crystal & space group & system & method & result \\
\hline
NaAgTa2N4 & P1 & - & evGW0@r2SCAN & calculated VBM–CBM gap 2.66 eV \\
La$_{2}$LiMgRu$_{2}$Si$_{4}$ & C222, no. 21 & +1.5% (001) biaxial strain & hybrid DFT (HSE06) & atomic volume 18.5 Å3/atom \\